Q: What does TPSS give for fluorite-type PtAl2 (Fm-3m) (+2.4% uniaxial strain along [111])?
A: The density of electronic states g(E) within roughly 0.2 eV on either side of the Fermi level is 0.394 states/eV per atom, the average vF is 9.904 10⁵ m/s, the E_strain is 3.897 meV/atom and the uniaxial tensile stress (negative in compression) is 2.710 GPa.

Task: estimate the GGA-PBEsol result for rhombohedral As2In7P2Sb3 (R3m, #160) (uniaxial strain ε = -2.4% along [0001]) (remark: without LO-TO splitting).
Answer: ω_max(Γ) 302 cm-1

Task: estimate the HSE result for TiCu2Pd (P4/mmm).
Answer: total magnetic moment per atom 0.47 μB per atom

Q: What does MN12-SX give for cubic Cr2Ta (Fd-3m, #227) (+2% [111] uniaxial strain, lateral dimensions fixed)?
A: The density of electronic states g(E) within roughly 0.2 eV on either side of the Fermi level is 0.488 states/eV per atom.

Q: What does r²SCAN give for rhombohedral B2HfPbS6 (R-3, #148)?
A: The ΔHf is -0.86 eV atom⁻¹.

Q: What does r2SCAN0 give for rhombohedral As2Ga3In2Sb3 (R3m, #160) (+0.5% (10-10) biaxial strain)?
A: The calculated energy band gap is 0.46 eV.

Q: What does PET-OMat-S (machine-learned potential) give for monoclinic AlGaSSe2 (Cc, #9)?
A: The ΔHf is -0.76 eV atom⁻¹.

Q: What does WC give for orthorhombic I2LiTl (Cmcm, #63)?
A: The calculated smallest direct gap is 2.957 eV.

Task: estimate the HSE result for cubic GaHfIrMg (F-43m, #216).
Answer: volume 16.2 Å³ per atom

Task: estimate the GAM result for rhombohedral AlN2Sc (R-3m, #166) (external pressure of 2.5 GPa).
Answer: min. optical phonon freq. at Γ (imag. as negative) 185.0 cm-1

Task: estimate the HSE result for ZnCN2 (R-3m).
Answer: calculated smallest direct gap 4.750 eV

Task: estimate the r2SCAN+D3(BJ) result for NbWSSe3 (P3m1) (at 4 GPa).
Answer: density of electronic states g(E) within roughly 0.2 eV on either side of the Fermi level 0.439 states/eV per atom

Task: estimate the MACE-MPA-0 (machine-learned potential) result for tetragonal FeHgNNi2 (P4/mmm, #123).
Answer: volume 11.9 Å³ per atom

Q: What does r²SCAN give for tetragonal CdCu2O4 (I41/amd, #141) (remark: without LO-TO splitting)?
A: The ω_max(Γ) is 671 cm-1.

Task: estimate the PBEsol+D4 result for tetragonal MgSe (P42/mnm, #136) (remark: doubtful: the cell's symmetry or starting geometry may have kept it from a lower structure).
Answer: volume 26.8 Å³ per atom

Q: What does GGA-PBEsol give for orthorhombic LiNOZr (Pmmn, #59) (remark: doubtful)?
A: The hole eff. mass (directional harmonic avg.) is 0.455 mₑ.

Task: estimate the r2SCAN+SOC result for orthorhombic Mo2Si3Ti (Amm2, #38) (uniaxial strain ε = -0.75% along [010]).
Answer: density of electronic states g(E) within roughly 0.2 eV on either side of the Fermi level 0.136 states/eV per atom

Task: estimate the HSE result for tetragonal BaBi4Cs4Sr3 (I-42m, #121).
Answer: calculated smallest direct gap 1.222 eV

Q: What does PET-OMAD-S (machine-learned potential) give for Zn3TaVO8 (Cmc21)?
A: The aggregate shear-wave velocity VS is 2.670 km/s and the ΘD (elastic) is 393.5 K.

Q: What does rev-vdW-DF2 give for RuB2 (Pmmn)?
A: The density of electronic states g(E) within roughly 0.2 eV on either side of the Fermi level is 0.223 states/eV per atom.

Q: What does DFT-LDA give for RuIrGe2 (P4/mmm)?
A: The volume is 13.8 Å³ per atom.

Q: What does SevenNet-0 (machine-learned potential) give for orthorhombic AgBiNa2 (Cmcm, #63)?
A: The ΔHf is -0.30 eV atom⁻¹.

Q: What does HSE12 give for cubic BNb2Ru6 (Fm-3m, #225)?
A: The calculated energy band gap is 0.00 eV.

Q: What does DD-RSH-CAM give for Ba2ZnNAs (P21/m)?
A: The calculated smallest direct gap is 1.575 eV.